DFT results

At the PBEsol level, Co substituting for Pt (site 4 of 4) in ScFe2Pt9 (space group P4/mmm) (5.56% Co) (remark: not the ground state) shows a D(E) averaged from about 0.4 eV below to about 0.4 eV above EF of 0.873 states/eV per atom, a spin polarization P close to the Fermi level of -21.06 %, a net spin magnetisation per cell of 19.32 μ_B and a largest single-site spin moment (m_max) of 3.329 μ_B.
According to SG4, Pb2GeBr6 (space group P-31m, #162) has a relative permittivity εr (electronic contribution, averaged over directions) of 5.145 and a long-wavelength index of refraction (isotropic average) of 2.268.
According to HSE06, Ti6WIr5 (space group Cmmm) has a D(E) averaged from about 0.4 eV below to about 0.4 eV above EF of 0.616 states/eV per atom.
At the PBEsol level, Bi substituting for Ta in wolframite-type ScTaO4 (space group P2/c) (1 in 4) shows a calculated largest gap near EF of 2.192 eV and a calculated E_gap (HOMO-LUMO) of 2.192 eV.
At the PET-MAD-S 1.6 (machine-learned potential) level, Ga_In in body-centered tetragonal indium (1 in every 32 substituted) shows a substitution energy of 0.27 eV.
According to r2SCAN, the (100) LiBaGaP2 surface (space group C2/m, #12) (10.8 Å slab) has a surface energy of 0.94 J/m^2.
According to rVV10, a nanosheet of Sb6S4Te5 (space group C2/m, #12) (1-layer slab) has an energy of cleavage of 0.43 J/m^2.
According to HSE06, Cl substituting for I in a sheet of ZrS2I2 (1 in 12) has a calculated largest gap near EF of 2.390 eV and a calculated E_gap (HOMO-LUMO) of 2.390 eV.
At the SevenNet-l3i5+D3(BJ) (machine-learned potential) level, CsLiTeBr6 (space group P312) shows a compression modulus of 11 GPa.
At the PBEsol level, P_Si (site 2 of 3) in a sheet of ordered Ge0.4Si0.6C (1 in every 12 substituted) shows a D(E) averaged from about 0.4 eV below to about 0.4 eV above EF of 0.115 states/eV per atom.
At the PET-MAD-S 1.6 (machine-learned potential) level, CsRbTc2F12 (space group R-3m, #166) shows a compression modulus of 19 GPa.
At the r2SCAN level, Pd2GaS3 (space group Cm, #8) shows an average bond length from Ga to its 4 closest atoms of 2.315 Å.